Computed values

We ran r²SCAN+D3(BJ) on Al2PBi in I-42d, no. 122 (remark: doubtful: it includes the strain energy of another functional's geometry) and found that its heat of formation is -0.30 eV per atom.

We ran GGA-PBEsol on NbSe (niobium monoselenide) in P-6m2, no. 187 and found that its heat of formation is -0.67 eV per atom.

When RuLuKH6 in F-43m, no. 216 is calculated with r²SCAN+D3(BJ)-ATM, the heat of formation is -0.47 eV per atom.

When ordered BaRh2GeAs0.5P0.5 in Amm2, no. 38 is calculated with BLYP (remark: doubtful: it includes the strain energy of another functional's geometry), the heat of formation is -0.77 eV per atom.

We ran vdW-DF2 on Na2LiVS2Se2 in P2 and found that its heat of formation is -1.16 eV per atom.

When ZnRbP in P6_3/mmc, no. 194 is calculated with r2SCAN meta-GGA, the heat of formation is -0.55 eV per atom.

We ran PET-OMat-S (machine-learned potential) on Ga2SbBi in I-42d, no. 122 and found that its heat of formation is -0.05 eV per atom.

When RhFrF6 in R-3, no. 148 is calculated with r2SCAN meta-GGA, the heat of formation is -2.07 eV per atom.

We ran HSE06 hybrid DFT on SnZn3Se4 in I-42m, no. 121 and found that its heat of formation is -0.61 eV per atom.

When Ga4NPAs2 in I-4, no. 82 is calculated with r2SCAN meta-GGA, the heat of formation is -0.40 eV per atom.

When ordered Ga0.2In0.8As0.6P0.4 in R3m, no. 160 is calculated with optB88-vdW (remark: doubtful: it includes the strain energy of another functional's geometry), the heat of formation is -0.20 eV per atom.

When SrS2 (strontium disulfide) in Immm, no. 71 is calculated with r2SCAN meta-GGA, the heat of formation is -1.58 eV per atom.

We ran DFT-LDA on AlZnPTe in R3m, no. 160 and found that its heat of formation is -0.43 eV per atom.

When WNb2ZrP4 in Pmm2, no. 25 is calculated with r2SCAN meta-GGA, the heat of formation is -0.98 eV per atom.

When ordered Ba0.75Ca0.25 in P-6m2, no. 187 is calculated with vdW-DF3-opt1, the heat of formation is 0.04 eV per atom.

When La2PdIrIn4 in Amm2 is calculated with optB88-vdW (remark: doubtful: it includes the strain energy of another functional's geometry), the heat of formation is -0.59 eV per atom.